[PBE] VNbN₂ in #123: ΔE_f = -0.93 eV atom⁻¹
[PBE] Mg₃Zn₅O₈ in #38: ΔE_f = -1.88 eV atom⁻¹